Calculated properties

rev-vdW-DF2 predicts that the band of the Si-O stretch of OH bonded to Hf and Si (one mode per cell) at the reacting site before the step O-Hf(OMe)3* + H2S → O-Hf(OMe)2(SH)* + MeOH (earlier: Hf(OMe)4 monomer binds at O-H and loses OMe as MeOH) on α-cristobalite SiO2(101) with a single-silanol density of 4.9 nm⁻² (cell covering 1.6 square nanometres) (remark: not checked against measurements) has an infrared intensity (per cell, field normal to the surface) of 57 km/mol.